Simulation summary

Q: What does DFT (r2SCAN) give for TiTa3V8 in P3m1?
A: The interband ε2 (0.5 eV) is 80, the interband ε2 (0.75 eV) is 59, the interband ε2 (1 eV) is 49, the interband ε2 (1.25 eV) is 40, the interband ε2 (1.5 eV) is 40 and the interband ε2 (2 eV) is 37.